DFT results

According to PBE, the (1 1 0) face of RuCoGaAl (No. 99) (film thickness 4.2 Å) has a surface energy of 1.99 J/m2.
According to LDA, the (0001) surface of SiGe (R-3m) (6.5 Å film, hydrogen-capped) has an ionization energy of 4.94 eV.
According to PBE+D3(BJ), YMoSe₃ (No. 156) has a net moment of 0.24 μB/atom.
At the PET-OMat-S (machine-learned potential) level, the Ga_Si defect (site 1 of 3) in ordered W₀.₇₅Mo₀.₂₅Si₂ (No. 12) (site fraction 1/24) shows a substitution energy of 0.65 eV.